{"compound": "MnSc2HfS6", "space_group": "R3", "method": "DFT-r2SCAN", "high-frequency edge of the phonon DOS [1/cm]": 383, "maximum ωLO(Γ) [1/cm]": 376, "centroid of the phonon DOS [1/cm]": 206, "Debye temperature ΘD based on the mean phonon frequency ⟨ω⟩ [K]": 396, "largest phonon band gap [1/cm]": 0, "zero-point energy (ZPE) [meV atom⁻¹]": 38.4}
{"compound": "AgCu3O4", "space_group": "P42/m", "method": "DFT-r2SCAN", "remark": "may be too low, without LO-TO splitting", "high-frequency edge of the phonon DOS [1/cm]": 634}
{"compound": "Cd2GeAs4", "space_group": "Pnma", "method": "DFT-r2SCAN", "high-frequency edge of the phonon DOS [1/cm]": 285, "centroid of the phonon DOS [1/cm]": 148, "Debye temperature ΘD based on the mean phonon frequency ⟨ω⟩ [K]": 284, "largest phonon band gap [1/cm]": 30, "zero-point energy (ZPE) [meV atom⁻¹]": 27.6, "constant-volume specific heat capacity at 298 K [J/(g K)]": 0.277}
{"compound": "Ca2MgRhO6", "space_group": "C2/m", "method": "DFT-r2SCAN", "remark": "has imaginary modes; may be too low, without LO-TO splitting", "high-frequency edge of the phonon DOS [1/cm]": 752}
{"compound": "Li4(O2)3", "space_group": "Cc", "method": "DFT-r2SCAN", "remark": "has imaginary modes; may be too low, without LO-TO splitting", "high-frequency edge of the phonon DOS [1/cm]": 1188}
{"compound": "Al2GeCl8", "space_group": "C2/m", "method": "r²SCAN+rVV10", "high-frequency edge of the phonon DOS [1/cm]": 577, "maximum ωLO(Γ) [1/cm]": 575}
{"compound": "TlSCN", "space_group": "Pbcm", "method": "DFT-r2SCAN", "high-frequency edge of the phonon DOS [1/cm]": 2082, "maximum ωLO(Γ) [1/cm]": 2082, "centroid of the phonon DOS [1/cm]": 368, "Debye temperature ΘD based on the mean phonon frequency ⟨ω⟩ [K]": 706, "largest phonon band gap [1/cm]": 1260, "zero-point energy (ZPE) [meV atom⁻¹]": 68.4}
{"compound": "SrNiP2O7", "space_group": "P2_1/c", "method": "r²SCAN+U", "high-frequency edge of the phonon DOS [1/cm]": 1200, "maximum ωLO(Γ) [1/cm]": 1200, "centroid of the phonon DOS [1/cm]": 480, "Debye temperature ΘD based on the mean phonon frequency ⟨ω⟩ [K]": 920, "largest phonon band gap [1/cm]": 168, "zero-point energy (ZPE) [meV atom⁻¹]": 89.2}
{"compound": "Bi2Ge3O9", "space_group": "P6_3/m", "method": "DFT-r2SCAN", "high-frequency edge of the phonon DOS [1/cm]": 909, "maximum ωLO(Γ) [1/cm]": 909, "centroid of the phonon DOS [1/cm]": 365, "Debye temperature ΘD based on the mean phonon frequency ⟨ω⟩ [K]": 699, "largest phonon band gap [1/cm]": 192, "zero-point energy (ZPE) [meV atom⁻¹]": 67.8}
{"compound": "BaP4O11", "space_group": "P2_1/c", "method": "DFT-r2SCAN", "high-frequency edge of the phonon DOS [1/cm]": 1381, "maximum ωLO(Γ) [1/cm]": 1380, "centroid of the phonon DOS [1/cm]": 521, "Debye temperature ΘD based on the mean phonon frequency ⟨ω⟩ [K]": 1000, "largest phonon band gap [1/cm]": 133, "zero-point energy (ZPE) [meV atom⁻¹]": 97.0}
{"compound": "YOF", "space_group": "P21/c", "method": "DFT-r2SCAN", "high-frequency edge of the phonon DOS [1/cm]": 636, "maximum ωLO(Γ) [1/cm]": 636, "centroid of the phonon DOS [1/cm]": 299, "Debye temperature ΘD based on the mean phonon frequency ⟨ω⟩ [K]": 573, "largest phonon band gap [1/cm]": 0, "zero-point energy (ZPE) [meV atom⁻¹]": 55.6}
{"compound": "Ba2ZnRhO6", "space_group": "Fm-3m", "method": "DFT-r2SCAN", "remark": "may be too low, without LO-TO splitting", "high-frequency edge of the phonon DOS [1/cm]": 688}
{"compound": "HfCoGa", "space_group": "P-62m", "method": "DFT-r2SCAN", "high-frequency edge of the phonon DOS [1/cm]": 261, "centroid of the phonon DOS [1/cm]": 165, "Debye temperature ΘD based on the mean phonon frequency ⟨ω⟩ [K]": 316, "largest phonon band gap [1/cm]": 0, "zero-point energy (ZPE) [meV atom⁻¹]": 30.6, "constant-volume specific heat capacity at 298 K [J/(g K)]": 0.230}
{"compound": "CuVO(SeO3)2", "space_group": "P2_1/c", "method": "r²SCAN+rVV10", "high-frequency edge of the phonon DOS [1/cm]": 998, "maximum ωLO(Γ) [1/cm]": 998, "centroid of the phonon DOS [1/cm]": 377, "Debye temperature ΘD based on the mean phonon frequency ⟨ω⟩ [K]": 722, "largest phonon band gap [1/cm]": 121, "zero-point energy (ZPE) [meV atom⁻¹]": 70.0}
{"compound": "AgIn2AsSe2", "space_group": "I-4m2", "method": "r²SCAN+rVV10", "remark": "may be too low, without LO-TO splitting", "high-frequency edge of the phonon DOS [1/cm]": 236}
{"compound": "ScIn3S6", "space_group": "R3", "method": "DFT-r2SCAN", "high-frequency edge of the phonon DOS [1/cm]": 360, "maximum ωLO(Γ) [1/cm]": 360, "centroid of the phonon DOS [1/cm]": 194, "Debye temperature ΘD based on the mean phonon frequency ⟨ω⟩ [K]": 373, "largest phonon band gap [1/cm]": 0, "zero-point energy (ZPE) [meV atom⁻¹]": 36.1}
{"compound": "PdAuF4", "space_group": "C2/c", "method": "DFT-r2SCAN", "remark": "has imaginary modes; may be too low, without LO-TO splitting", "high-frequency edge of the phonon DOS [1/cm]": 522}
{"compound": "AgGeO(AsO4)", "space_group": "C2/c", "method": "DFT-r2SCAN", "high-frequency edge of the phonon DOS [1/cm]": 910, "centroid of the phonon DOS [1/cm]": 377, "Debye temperature ΘD based on the mean phonon frequency ⟨ω⟩ [K]": 724, "largest phonon band gap [1/cm]": 122, "zero-point energy (ZPE) [meV atom⁻¹]": 70.1, "constant-volume specific heat capacity at 298 K [J/(g K)]": 0.443}
{"compound": "KZn2(BO3)Cl2", "space_group": "R32", "method": "DFT-r2SCAN", "high-frequency edge of the phonon DOS [1/cm]": 1343, "maximum ωLO(Γ) [1/cm]": 1331, "centroid of the phonon DOS [1/cm]": 355, "Debye temperature ΘD based on the mean phonon frequency ⟨ω⟩ [K]": 681, "largest phonon band gap [1/cm]": 290, "zero-point energy (ZPE) [meV atom⁻¹]": 66.0}
{"compound": "hexagonal GdInO3", "method": "DFT-r2SCAN", "high-frequency edge of the phonon DOS [1/cm]": 637, "centroid of the phonon DOS [1/cm]": 306, "Debye temperature ΘD based on the mean phonon frequency ⟨ω⟩ [K]": 587, "largest phonon band gap [1/cm]": 21, "zero-point energy (ZPE) [meV atom⁻¹]": 56.9, "constant-volume specific heat capacity at 298 K [J/(g K)]": 0.317}
{"compound": "CuScZrSe4", "space_group": "Imma", "method": "DFT-r2SCAN", "remark": "may be too low, without LO-TO splitting", "high-frequency edge of the phonon DOS [1/cm]": 292}
{"compound": "Ni3(AsO4)2", "space_group": "P-1", "method": "r²SCAN+U", "high-frequency edge of the phonon DOS [1/cm]": 887, "maximum ωLO(Γ) [1/cm]": 881, "centroid of the phonon DOS [1/cm]": 394, "Debye temperature ΘD based on the mean phonon frequency ⟨ω⟩ [K]": 756, "largest phonon band gap [1/cm]": 53, "zero-point energy (ZPE) [meV atom⁻¹]": 73.3}
{"compound": "KFeMo2O8", "space_group": "C2/c", "method": "r²SCAN+U", "high-frequency edge of the phonon DOS [1/cm]": 985, "centroid of the phonon DOS [1/cm]": 363, "Debye temperature ΘD based on the mean phonon frequency ⟨ω⟩ [K]": 697, "largest phonon band gap [1/cm]": 332, "zero-point energy (ZPE) [meV atom⁻¹]": 67.5, "constant-volume specific heat capacity at 298 K [J/(g K)]": 0.547}
{"compound": "Ru2Sb3P", "space_group": "Pm", "method": "DFT-r2SCAN", "remark": "may be too low, without LO-TO splitting", "high-frequency edge of the phonon DOS [1/cm]": 381}